{"compound": "La2SeS2", "space_group": "Cmc2_1, orthorhombic", "method": "r²SCAN+rVV10", "effective mass of electrons along the crystallographic b axis [m₀]": 0.42, "electron effective mass me* along the a direction [m₀]": 0.45, "electron m* (∥ c) [m₀]": 0.50}
{"compound": "PaCe3Na4Te8", "space_group": "R-3m, rhombohedral", "method": "r²SCAN+rVV10", "Ce-site μ_spin magnitude (incl. SOC) [Bohr magnetons]": 1.10, "Pa-site μ_spin magnitude (incl. SOC) [Bohr magnetons]": 1.31, "total spin moment (SOC included) [μB per formula unit]": 4.88}
{"compound": "VK4Cl6", "space_group": "P4/mnc, tetragonal", "method": "r²SCAN+U+rVV10", "minimum vanadium–chlorine bond distance d_min [angstrom]": 2.48, "minimum potassium–chlorine bond distance d_min [angstrom]": 3.10}
{"compound": "LaSr2SbO6", "space_group": "R-3, rhombohedral", "method": "r²SCAN", "abs(CQ) for La [MHz]": 56.4, "La NQR frequency ν_NQR (highest line) [MHz]": 12.1, "principal EFG component Vzz at the Sb site [×10²¹ V/m²]": -0.63, "(Vxx − Vyy)/Vzz at the Sb site": 0.00, "abs(CQ) for Sb [MHz]": 8.26, "Sb NQR frequency ν_NQR (highest line) [MHz]": 2.48}
{"compound": "C9H15NO", "space_group": "P2_1, monoclinic", "method": "r²SCAN+rVV10 shifted to the HSE06 gap", "refractive index in the long-wavelength limit": 1.60, "ion-clamped dielectric constant": 2.57, "index of refraction at 589 nm": 1.62, "double refraction at long wavelengths": 0.058, "birefringence at 589 nm": 0.062, "Abbe coefficient": 62}
{"compound": "Sr2CoSnO6", "space_group": "P4/mmm", "method": "r²SCAN+U", "electron occupation of the 2p subshell per oxygen atom": 5.1, "band center ε_2p − EF of occupied O states [eV]": -2.67}
{"compound": "Ca4YbO10B3", "space_group": "Cm, monoclinic", "method": "r²SCAN", "mean Bader atomic volume of calcium [Å3]": 11.7, "mean Bader atomic volume of ytterbium [Å3]": 12.7, "mean Bader atomic volume of boron [Å3]": 1.6, "mean Bader atomic volume of oxygen [Å3]": 15.6}
{"compound": "AlZn3Pd2", "space_group": "C2/c, monoclinic", "method": "r²SCAN", "bare plasma frequency ωpl [eV]": 6.17, "Fermi velocity vF (rms) [×10⁵ m/s]": 9.48, "resistivity–mean free path product (ρλ) [×10⁻¹⁶ Ω m²]": 12.7, "minimum plasma frequency [eV]": 4.90, "maximum plasma energy ħω_p [eV]": 6.74, "resistivity × MFP along the best axis [×10⁻¹⁶ Ω m²]": 10.9}
{"compound": "VTl2Br4Cl2", "space_group": "C2/m, monoclinic", "method": "r²SCAN+U+rVV10", "hull distance [meV/atom]": 39, "mass per unit volume [g/cm3]": 5.67, "SOC-corrected formation energy [eV/atom]": -0.978}
{"compound": "ordered Rb0.5Li1.5Te", "space_group": "C2/m, monoclinic", "method": "r²SCAN + SOC", "spin splitting ΔEVB [meV]": 0.00, "linear-in-k valence-band spin-splitting parameter [eV Å]": 0.00, "spin splitting of the conduction band [meV]": 0.00, "spin-splitting strength α in the conduction band [eV Å]": 0.00}
{"compound": "Mg2SrGe", "space_group": "P4/nmm, tetragonal", "method": "r²SCAN", "mean Bader atomic volume of strontium [Å3]": 21.5, "mean Bader atomic volume of magnesium [Å3]": 18.5, "mean Bader atomic volume of germanium [Å3]": 46.9}
{"compound": "V6GeSi", "space_group": "Pm-3", "method": "r²SCAN", "L*": 81, "CIELAB a* (+ red, − green)": 1, "CIELAB b* (+ yellow, − blue)": 1, "colour coordinate C* (CIELAB)": 1}
{"compound": "CuNi12B5", "space_group": "Immm, orthorhombic", "method": "r²SCAN", "σ_abs/V for a small spherical nanoparticle in water at λ = 400–700 nm [μm²/μm³]": 17, "σ_abs/V for a small spherical nanoparticle in water at λ = 700–1350 nm [μm²/μm³]": 3.9}
{"compound": "Sr2CuAu3Sb4", "space_group": "P-4m2", "method": "r²SCAN+rVV10", "ε2^inter(3 eV)": 15, "ε2^inter(5 eV)": 7.0}
{"compound": "Sr2Pd4Ge3Bi", "space_group": "P-4m2, tetragonal", "method": "r²SCAN", "⟨q_Bader⟩(Sr) [e]": 1.43, "⟨q_Bader⟩(Pd) [e]": -0.68, "⟨q_Bader⟩(Ge) [e]": -0.06, "⟨q_Bader⟩(Bi) [e]": 0.04}
{"compound": "IrEuK2O6", "space_group": "Fm-3m, cubic", "method": "r²SCAN", "minimum iridium–oxygen bond distance d_min [angstrom]": 1.89, "minimum europium–oxygen bond distance d_min [angstrom]": 2.27, "minimum potassium–oxygen bond distance d_min [angstrom]": 2.95}